orthorhombic BiTi8O7 [#65] by r2SCAN meta-GGA -> logarithmic volume derivative of the magnetic moment 3.90, bulk modulus −V(∂P/∂V) 164 GPa
hexagonal CaNi4Cu [#187] by r2SCAN meta-GGA -> logarithmic volume derivative of the magnetic moment 0.94, bulk modulus −V(∂P/∂V) 133 GPa
monoclinic CoNi [#5] by r2SCAN meta-GGA -> logarithmic volume derivative of the magnetic moment 0.52, bulk modulus −V(∂P/∂V) 222 GPa
Fe6Ni5Cu [Cmmm] by r2SCAN meta-GGA -> logarithmic volume derivative of the magnetic moment 0.52, bulk modulus −V(∂P/∂V) 188 GPa
hexagonal Nb2Mn3Ni [#194] by r2SCAN meta-GGA -> logarithmic volume derivative of the magnetic moment 1.65, bulk modulus −V(∂P/∂V) 132 GPa
cubic CuMn2Te4 [#227] by r2SCAN+rVV10 -> logarithmic volume derivative of the magnetic moment 0.73, bulk modulus −V(∂P/∂V) 58.0 GPa
Zr5TiZn6 [Cmmm] by r2SCAN meta-GGA -> logarithmic volume derivative of the magnetic moment 16.7, bulk modulus −V(∂P/∂V) 112 GPa
tetragonal Zr2TiAl [#123] by r2SCAN meta-GGA -> logarithmic volume derivative of the magnetic moment 7.38, bulk modulus −V(∂P/∂V) 90.8 GPa
monoclinic La8MgN5 [#12] by r2SCAN meta-GGA -> logarithmic volume derivative of the magnetic moment 1.74, bulk modulus −V(∂P/∂V) 58.0 GPa
Gd2SiO5 [C2/c] by r2SCAN meta-GGA -> logarithmic volume derivative of the magnetic moment 0.01, bulk modulus −V(∂P/∂V) 85.0 GPa
cubic Cr3Pt [#223] by r2SCAN meta-GGA -> logarithmic volume derivative of the magnetic moment 1.69, bulk modulus −V(∂P/∂V) 121 GPa
cubic SrCa3Ni [#221] by r2SCAN meta-GGA -> logarithmic volume derivative of the magnetic moment 0.75, bulk modulus −V(∂P/∂V) 24.1 GPa